DFT results

compound & symmetry & theory & density of states N(E) averaged over approximately E$_{F}$ ± 0.2 eV [states/eV per atom] \\
\hline
CuScSn & #186 & PBEsol & 0.201 \\